Simulation summary

harmonic transition-state theory on r²SCAN+rVV10//rev-vdW-DF2 run on the reaction H2O* → OH* + H* on Ru(10-15) precovered with 1.8 acac per nm², 1.69 nm² cell, acac: acetylacetonate (remark: the same calculation in rev-vdW-DF2 missed its lab check on clean surfaces' barriers; any barrier to entering the layer is left out) finished: common logarithm of the reaction probability per surface collision from the gas phase at 300 °C, layer blocking not included = -0.5